DFT results

* H-passivated Si(100)-2×1 surface made up of H–Si–Si–H dimers, band of the symmetric C-H stretch of CH3 bonded to C (4 modes per cell) at the reacting site after the step Si-H* + Ir(acac)3 → Si-Ir(acac)2* + Hacac, A_cell = 1.2 nm²: r2SCAN+rVV10 (remark: the product may have lower forms) ω_harm (lowest mode of the band) 3018 cm^-1, maximum harmonic wavenumber among the band's modes 3029 cm^-1
* (101) surface of α-cristobalite SiO2 with 4.9 Q³ silanols/nm², band of the C-C stretch of CH bonded to two C and Hf (mixed with the bend of CH bonded to two C and Hf; the higher in wavenumber of 2 such; 4 modes per cell) at the reacting site after the step O-Hf(C5H5)2Cl* + H2O → O-Hf(C5H5)2(OH)* + HCl (earlier: HfCp2Cl2 binds at O-H and loses Cl as HCl), A_cell = 1.6 nm²: r2SCAN+rVV10 (remark: such values missed their lab check in r2SCAN+rVV10; the product may have lower forms) ω_harm (lowest mode of the band) 1393 cm^-1, maximum harmonic wavenumber among the band's modes 1397 cm^-1